Formula, Symmetry, Functional, Enthalpy of formation [eV atom⁻¹]
Sc4NiPd, F-43m, r²SCAN, -0.50
C8H14O4, P1, r²SCAN+rVV10, -0.46
Ba5Ge2N6, C2/c, r²SCAN, -0.71
Cu8Se5S, F-43m, r²SCAN, -0.13